First-principles data

We ran r2SCAN+D4 on a neutral Na vacancy in NaSrAs [F-43m] (24-atom cell, from the pure elements) (remark: doubtful: it includes the strain energy of another functional's geometry) and found that its E_f is 2.11 eV. When IrFeTi2 [Fm-3m] is calculated with DFT-PBEsol, the density of states N(E) averaged over approximately E_F ± 0.4 eV is 0.697 states/eV per atom, the degree of spin polarisation around E_F is 43.36 % and the largest local spin magnetic moment μ_spin is 1.154 Bohr magnetons. When the (11-20) surface plane of Au2ScMg [P6_3/mmc] (11.3 Å thick film) is calculated with DFT (r2SCAN), the density of states N(E) averaged over approximately E_F ± 0.2 eV is 0.725 states/eV per atom. When Ir2RhTe6 [C2/m] is calculated with DFT-PBEsol, the density of states N(E) averaged over approximately E_F ± 0.4 eV is 0.282 states/eV per atom. When a (11-20) film of AgZnGa (about 9 Å thick) is calculated with BEEF-vdW (remark: doubtful), the density of states N(E) averaged over approximately E_F ± 0.2 eV is 0.326 states/eV per atom. When Sc4CSeS2 [I4/mmm] is calculated with BLYP (remark: doubtful: it includes the strain energy of another functional's geometry), the ΔE_f is -1.52 eV per atom. We ran DFT-PBEsol on the (0 0 1) surface plane of Zn2Au2Ti [Cmcm] (4.3 Å thick film) and found that its surface energy γ is 1.23 J/m². We ran PET-MAD-S 1.6 (machine-learned potential) on Sb substituting for Si (site 3 of 10) in Si5C [Cm] (1 in 30) and found that its substitution energy is 1.48 eV. We ran SevenNet-l3i5 (machine-learned potential) on Bi2Sb3GaTe9 [Cm] (remark: doubtful: it includes the strain energy of another functional's geometry) and found that its ΔE_f is -0.17 eV per atom. We ran PET-MAD-S 1.6 (machine-learned potential) on a neutral Ir vacancy (site 2 of 2) in VMoIr6 [P-6m2] (24-atom cell, from the pure elements) and found that its E_f is 2.85 eV. When Mg8MnNi15 [R-3m] is calculated with HISS (remark: doubtful), the degree of spin polarisation around E_F is 12.48 %. When neutral titanium on the iridium site (Ti_{Ir}) in IrTiSi [Pnma] (24-site supercell, all Δμ = 0 relative to the elemental phases) is calculated with DFT (r2SCAN), the E_f is 1.57 eV. When Al10Cu2PtAg3 [Amm2] is calculated with EAM (force field), the G_VRH is 38.22 GPa, the Young's modulus (Voigt–Reuss–Hill average) is 102.4 GPa, the highest Γ-point phonon frequency of the simulation cell is 310.1 cm⁻¹, the ΔE_mix vs. Cmmm Ag2CuAl5 and Cmmm Pt2CuAl5 is 33.61 meV per atom, the ν (Hill average) is 0.340 and the polycrystalline longitudinal sound velocity is 5.130 km s⁻¹. When a 2D sheet of CaPS3 [C2/m] (2L) is calculated with MS-B86bl, the electron affinity χ is 3.89 eV. We ran DFT (LDA) on Ge substituting for Sn in MoSn2 [I4/mcm] (1 in 16) and found that its density of states N(E) averaged over approximately E_F ± 0.4 eV is 0.439 states/eV per atom. We ran DFT-PBEsol on neutral palladium on the silver site (Pd_{Ag}) (next to 3 Ag, 8 Au and 1 Pd) in Ag4Au7Pd [P-1] (24-site supercell, all Δμ = 0 relative to the elemental phases) and found that its E_f is -0.11 eV. When a neutral Ti vacancy (site 2 of 3) in Ti4Pt3 [R-3] (28-atom cell) is calculated with DFT-PBEsol, the density of states N(E) averaged over approximately E_F ± 0.4 eV is 0.977 states/eV per atom. We ran r2SCAN+D3(BJ) on Te2Se [P6_3mc] and found that its volume per atom is 30.4 A^3/atom. When neutral aluminum on the arsenic site (Al_{As}) (site 1 of 5) in Al2GaIn2As5 [Imm2] (30-atom simulation cell) is calculated with RS-DDH (remark: doubtful: the moment doesn't fit the electron count, so bands are partly filled on this k-mesh), the total magnetic moment per cell is 1 Bohr magnetons and the largest local spin magnetic moment μ_spin is 0.089 Bohr magnetons. When the (11-20) surface plane of InNi2La [R-3m] (8.8 Å thick film) is calculated with MS-PBEl, the work function Φ is 3.53 eV. We ran hybrid DFT (HSE06) on a lead-on-barium substitution (Pb_{Ba}) in MnBa2O4 [I4/mmm] (1 in every 10 substituted) (remark: not the ground state) and found that its substitution energy is 3.88 eV. When a neutral xenon interstitial (Xe_{i}) in Au2RhY [I-4m2] (32-site supercell, all Δμ = 0 relative to the elemental phases) is calculated with r2SCAN+D3(BJ) (remark: doubtful: it includes the strain energy of another functional's geometry), the E_f is 7.32 eV. We ran DFT (r2SCAN) on a molybdenum-on-ruthenium substitution (Mo_{Ru}) in RuNiCaGe2 [I-4m2] (1 in every 5 substituted) and found that its unit cell dimension a is 4.044 angstrom, its lattice parameter c is 10.56 angstrom, its ⟨d_NN⟩ (dopant site, 4-fold coordination) is 2.460 angstrom and its lattice volume change on a per-atom basis is 0.979 %. When Ti2MnCo6As6 [R-3] is calculated with DFT (r2SCAN), the density ρ is 7.199 g/cm^3, the mean NN distance is 2.339 angstrom, the unit cell dimension a is 6.581 angstrom, the lattice parameter c is 17.59 angstrom, the mean Ti–neighbor distance (6 nearest neighbors) is 2.608 angstrom and the mean Mn–neighbor distance (6 nearest neighbors) is 2.818 angstrom.